Antimony dissolved at low concentration in NiCo<sub>3</sub>Si<sub>4</sub> (Pm) was studied in DFT (r2SCAN), where its ΔH<sub>sol</sub>(Sb) equals 1.65 eV, its E<sub>sol</sub>(Sb) at the solubility limit equals 1.65 eV, its V(cell with one Sb solute) − V(pristine cell) equals 9.8 Å³ and its enthalpy of solution at saturation relative to that from the pure element equals 0.00 eV.